Simulation summary

compound, case, method, remark, result
bare Co(0001), "reaction Hf(NMe2)4 → C8H23HfN4* + H* (by C-H scission; Hf(NMe2)4 = tetrakis(dimethylamido)hafnium) at a full inhibitor layer of 3-hexyne (bound by hexyne → C6H9* + ½ H2; 3.4 per nm²), less one molecule per cell,, 1.47 nm² cell", optB88-vdW//r²SCAN+rVV10, not checked against measurements, TS energy relative to separated reactants -0.07 eV; activation energy from the adsorbed state 0.97 eV; E(adsorbed products) − E(separated reactants) -0.49 eV
"model Ru native oxide: disordered RuO₂ overlayer on Ru(0001), 3.8 OH per nm²", "reaction SiMe3(NMe2) → C5H14NSi* + H* (by C-H scission; SiMe3(NMe2) = (dimethylamino)trimethylsilane), 1.57 nm² supercell", RPBE//r²SCAN+rVV10, r2SCAN+rVV10 missed its lab check on barriers; its electronic state is in doubt; one patch of a glass that a learned potential made, TS energy relative to separated reactants 0.89 eV
Zn₂SiO₄ (amorphous), "reaction Si-O + H2O → Si-OH + H-O of one molecule with one Si-O bond, for cleavage of one typical Si–O bond of length 1.62 Å, Si center bound to 4 O, departing O bound to 1 Si and 2 Zn, angles at O of 120° and 141° to the bond", r²SCAN on r²SCAN+rVV10 geometries, "barely checked against measurements; a learned potential made the glass; other bonds change too; probably about 0.2 eV too low, to judge by coupled cluster on molecules; the search is unsure in glasses with a metal; the highest of 2 saddles; the attacked bond doesn't fully break", transition-state energy relative to the gas-phase molecule and pristine glass 0.92 eV
bare W(110) slab, "reaction HfCp(NMe2)3 → C11H22HfN3* + H* (by C-H scission; HfCp(NMe2)3 = (cyclopentadienyl)tris(dimethylamido)hafnium) at a full inhibitor layer of 3-hexyne (bound by hexyne → C6H9* + ½ H2; 3.4 per nm²), less one molecule per cell,, 1.48 nm² supercell", r²SCAN+rVV10, not checked against measurements, "TS energy relative to separated reactants -0.26 eV; activation energy from the adsorbed state 1.15 eV; ΔETS, inhibited minus uninhibited surface, each at its best site 2.95 eV; E(adsorbed products) − E(separated reactants) -0.84 eV"
a-Al₂O₃ with an OH site density of 7.2 sites/nm², "reaction O-H* + MoO2Cl2 → O-MoO2Cl* + HCl at a full inhibitor layer of butyltrihydroxysilane (bound by Si(nBu)(OH)3 + OH* → SiC4H11O3* + H2O; 3.6 per nm²), less one molecule per cell,, 1.11 nm² supercell", HSE06-D3(BJ)//r²SCAN+rVV10, not checked against measurements; an unconfirmed saddle; one patch of a glass that a learned potential made; the slab has a lower form, TS energy relative to separated reactants -0.95 eV; activation energy from the adsorbed state 0.12 eV
a-HfO₂ with an OH site density of 6.7 sites/nm², "reaction O-H* + Hf(MeCp)2Me(OMe) → O-Hf(MeCp)2(OMe)* + CH4 (Hf(MeCp)2Me(OMe) = methoxo(methyl)bis(methylcyclopentadienyl)hafnium) at a full inhibitor layer of butylphosphonic acid (bound by BuPO3H2 + OH* → PC4H10O3* + H2O; 3.3 per nm²), less one molecule per cell,, 1.19 nm² supercell", rev-vdW-DF2//r²SCAN+rVV10, not checked against measurements; an unconfirmed saddle; one patch of a glass that a learned potential made, "TS energy relative to separated reactants -0.15 eV; activation energy from the adsorbed state 0.89 eV; ΔETS, inhibited minus uninhibited surface, each at its best site 0.25 eV"
bare Ru(0001) slab, "reaction [C5H6O2]H* + Ru(EtCp)(NC4H4) → [C5H6O2]Ru(NC4H4)* + EtCpH (Ru(EtCp)(NC4H4) = (ethylcyclopentadienyl)(pyrrolyl)ruthenium) at a full inhibitor layer of acetylacetone (enol) (bound by Hacac → C5H7O2* + ½ H2; 2.5 per nm²), 1.57 nm² supercell", rev-vdW-DF2//r²SCAN+rVV10, "not checked against measurements; from a constrained structure, not a true saddle", TS energy relative to separated reactants 3.07 eV; activation energy from the adsorbed state 3.90 eV
a-SiO₂ with an OH site density of 4.1 sites/nm², "reaction O-H* + Ru(chd)(CO)3 → O-Ru(CO)3(chd·H)* (Ru(chd)(CO)3 = tricarbonyl(1,3-cyclohexadiene)ruthenium) at a full inhibitor layer of trimethoxy(propyl)silane (bound by Si(nPr)(OMe)3 + H* → SiC5H13O2* + CH4O; 2.8 per nm²), 1.45 nm² supercell", HSE06-D3(BJ)//r²SCAN+rVV10, "not checked against measurements; from a constrained structure, not a true saddle; one patch of a glass that a learned potential made; the slab has a lower form", "TS energy relative to separated reactants 5.65 eV; activation energy from the adsorbed state 6.25 eV; ΔETS, inhibited minus uninhibited surface, each at its best site 5.79 eV"
bare Mo(110), "reaction Mo(C6H6)2 → C12H11Mo* + H* (by C-H scission) at a full inhibitor layer of aniline (bound by aniline → C6H6N* + ½ H2; 2.6 per nm²), 1.54 nm² cell", rev-vdW-DF2//r²SCAN+rVV10, "not checked against measurements; a structure isn't fully relaxed; an unconfirmed saddle; the inhibitors move aside, over an unknown barrier", "TS energy relative to separated reactants 1.50 eV; ΔETS, inhibited minus uninhibited surface, each at its best site 4.43 eV"
a-SiBCN containing 8 at.% H (Si₂₈B₂₄N₅₄C₈H₁₀ cell), "reaction B-N + NH3 → B-NH2 + H-N of one molecule with one B-N bond, single site chosen for a low-energy product: bond length 1.51 Å, B under attack bound to 3 N, departing N bound to 1 B and 2 Si with angles of 96° and 105° to that bond", rev-vdW-DF2 on r²SCAN+rVV10 geometries, "barely checked against measurements; the glass is a bond-switching model; other bonds change too; this glass's gap and easiest reactions may be those of defects; probably about 0.2 eV too low, to judge by coupled cluster on molecules; the search may have missed a lower form", transition-state energy relative to the gas-phase molecule and pristine glass 6.12 eV; activation energy Ea from the lowest-energy pre-reaction state at the bond 6.76 eV
"amorphous Si₃N₄, surface groups: 4.3 NH₂/nm² + 4.3 NH/nm²", "reaction N-H* + HfCp(OMe)3 → N-Hf(C5H5)(OMe)2* + MeOH (HfCp(OMe)3 = (cyclopentadienyl)trimethoxohafnium) at a full inhibitor layer of acetylacetone (enol) (bound by Hacac + NH2* → C5H7O2* + NH3; 3.4 per nm²), less one molecule per cell,, 1.16 nm² supercell", rev-vdW-DF2//r²SCAN+rVV10, not checked against measurements; its edge-sharing tetrahedra may be unusually reactive; one patch of a glass that a learned potential made; the slab has a lower form, "TS energy relative to separated reactants 1.16 eV; activation energy from the adsorbed state 1.85 eV; ΔETS, inhibited minus uninhibited surface, each at its best site 1.54 eV; E(adsorbed products) − E(separated reactants) 0.80 eV; ΔE_rxn (separated reactants → separated products) 0.98 eV"
amorphous MoO₃ with 4.1 OH/nm² (model of the native oxide on Mo), "reaction aniline → NHPh* + H* (by N-H scission), 1.46 nm² supercell", r²SCAN+rVV10, this method missed its lab check on barriers; a spin crossing wasn't calculated; its electronic state is in doubt; one patch of a glass that a learned potential made; the path was followed in a higher electronic state, TS energy relative to separated reactants 0.34 eV
organosilicate glass (SiCOH) with CH3/Si = 1 (Si₂₂C₂₂O₃₃H₆₆ model), "reaction Si-CH3 + NH3 → Si-NH2 + CH4 of one molecule with one Si-CH3 bond, min. found across such bonds", r²SCAN on r²SCAN+rVV10 geometries, "barely checked against measurements; the glass is a bond-switching model; probably about 0.2 eV too low, to judge by coupled cluster on molecules; the molecule may have easier ways to react", transition-state energy relative to the gas-phase molecule and pristine glass 1.86 eV
"BPSG (Si₂₈B₆P₄O₇₅ model, Si:B:P = 14:3:2)", "reaction P-O + HF → P-F + H-O of one molecule with one P-O bond, at a representative 1.56 Å P–O bond, attacked P coordinated by 4 O, leaving O by 1 P and 1 Si, P–O–Si angle 134°", r²SCAN+rVV10, "barely checked against measurements; the glass is a bond-switching model; probably about 0.2 eV too low, to judge by coupled cluster on molecules; the highest of 2 saddles; the H passes by way of another atom; a higher saddle may lie on the way", transition-state energy relative to the gas-phase molecule and pristine glass 0.80 eV; activation energy Ea from the lowest-energy pre-reaction state at the bond 1.40 eV
clean (100) surface of TiN, "reaction [C6H13S]* + MoO2Cl2 → Cl* + [C6H13S]MoO2Cl at a full inhibitor layer of hexanethiol (bound by HexSH → C6H13S* + ½ H2; 5.6 per nm²), less one molecule per cell,, 1.78 nm² supercell", r²SCAN+rVV10, "not checked against measurements; a lower path may exist; from a constrained structure, not a true saddle; its electronic state is in doubt; the top may be a constrained point on the way into the layer", TS energy relative to separated reactants -0.31 eV
fluorinated silicate glass (SiOF) containing 7 at.% F (Si₃₆F₈O₆₈ cell), "reaction Si-O + HF → Si-F + H-O of one molecule with one Si-O bond, attack at the Si of one SiO4 unit, 1.62 Å bond taken as typical, leaving O shared by 2 Si with a bridging angle of 150°", PBE0-D3(BJ) on r²SCAN+rVV10 geometries, "barely checked against measurements; the glass is a bond-switching model; probably about 0.2 eV too low, to judge by coupled cluster on molecules", transition-state energy relative to the gas-phase molecule and pristine glass 1.14 eV; activation energy Ea from the lowest-energy pre-reaction state at the bond 1.34 eV